DFT results

cubic Al3Sc (Pm-3m) (L1_2 structure, uniaxial compression along [110], all other stress components relaxed) was studied in DFT (PBEsol) (remark: past the first instability in r2SCAN), where its compressive true stress σ_true at 30% compressive strain equals 206.4 GPa.

Within RPBE, tetragonal TaAl3 (I4/mmm) (D0₂₂ structure, uniaxial compression along [110], other stresses relaxed) is found to have a compressive true stress σ_true at 12% compressive strain of 58.7 GPa.

GaSb (F-43m) (in compression along [111], other stresses relaxed) was studied in r2SCAN meta-GGA, where its compressive true stress σ_true at 12% compressive strain equals 11.7 GPa and its compressive true stress σ_true at 14% compressive strain equals 13.6 GPa.

cubic ZrN (Fm-3m) (under [111] uniaxial compressive stress) was studied in RPBE, where its compressive true stress σ_true at 12% compressive strain equals 38.4 GPa, its compressive true stress σ_true at 14% compressive strain equals 43.8 GPa, its compressive true stress σ_true at 16% compressive strain equals 48.5 GPa, its compressive true stress σ_true at 18% compressive strain equals 51.5 GPa, its compressive true stress σ_true at 20% compressive strain equals 52.1 GPa and its compressive true stress σ_true at 22% compressive strain equals 50.5 GPa.

cubic PtAl2 (Fm-3m) (fluorite structure, uniaxial compression along [110], other stress components relaxed) was studied in r2SCAN meta-GGA (remark: past the first instability in r2SCAN), where its compressive true stress σ_true at 6% compressive strain equals 3.96 GPa, its compressive true stress σ_true at 7% compressive strain equals 4.06 GPa, its compressive true stress σ_true at 7.5% compressive strain equals 3.96 GPa and its compressive true stress σ_true at 8% compressive strain equals 3.78 GPa.